DFT results

With hybrid DFT (HSE06), we obtain for a silicon substitutional on hafnium neighboring a tungsten substitutional on hafnium in baddeleyite-type hafnium dioxide (charge +1, spin 1/2, about C1 symmetry, nucleus: Hf with 7 O at 2.06 to 2.28 Å, 3.43 Å from the atom with the most spin) (remark: hardly checked against measurements for such a metal; the isotropic part lacks core polarization) a smallest-magnitude principal value of the ¹⁷⁷Hf hyperfine tensor of 23.8 MHz, a ¹⁷⁷Hf principal hyperfine coupling constant (middle by magnitude) of 24.9 MHz and a principal component of A(¹⁷⁷Hf) with the largest absolute value of 26.4 MHz.